With r²SCAN, we obtain for SrPdAg4 (space group No. 187) a volume of 21 Å³ per atom.